DFT results

When a Hf atom (in C6H19HfInN3O2; bonded to O and 3 N) of the adsorbed product of the step In-O-H* + Hf(NMe2)4 → In-O-Hf(NMe2)3* + HNMe2 (earlier: InMe3 binds at O-H and loses Me as CH4, then H2O replaces the grafted group's Me with OH, releasing CH4 (twice)) on (101) surface of α-cristobalite SiO2 with a single-silanol density of 4.9 nm⁻² (coverage 0.61 per nm²) is calculated with r2SCAN+rVV10 (remark: the product may have lower forms), the bond length d(Hf-O) is 1.93 angstrom, the smallest bonded Hf–N distance is 2.00 angstrom, the d_max(Hf–N) is 2.16 angstrom and the height h above the top non-H atom of the adsorbate-free slab is 2.6 angstrom.